Compound; Space group; Theory; Lowest zone-center optical phonon frequency (negative if imaginary) [1/cm]
orthorhombic BiSrCa; Imm2, orthorhombic; PET-MAD-S 1.6 (machine-learned potential); 46.92